First-principles data

## YFBr$_{2}$ (No. 194), nanosheet, 3 layers
HSE12s results
ionisation energy: 8.50 eV

## yttrium silver sulfide (YAgS$_{2}$), thin (001)-oriented layer, about 12 Å thick (on the ordered crystal's own axes)
DFT (PBEsol) results
ionisation energy: 5.48 eV

## HfGeO4 (P21212), (001) surface, 11.0 Å film
DFT (LDA) results
ionisation energy: 4.62 eV

## hafnium platinum sulfide (Hf$_{3}$PtS$_{8}$), nanosheet
vdW-DF2 results
ionisation energy: 6.50 eV

## tetragonal CaTaNO2 (I4/mcm), (100) surface plane, 8.1 Å thick layer
HSEsol results
ionisation energy: 5.86 eV

## CaV3O8 (C2/m), (110) surface, 9.3 Å film
DFT (PBEsol) results
ionisation energy: 5.02 eV

## potassium aluminum sulfide (KAlS$_{2}$) (No. 15), (001) face, 10.1 Å film
DFT (PBEsol) results
ionisation energy: 5.70 eV

## thallium nickel oxide (TlNi$_{3}$O$_{6}$) (No. 12), (010) face, 8.4 Å film
hybrid DFT (HSE06) results
ionisation energy: 6.38 eV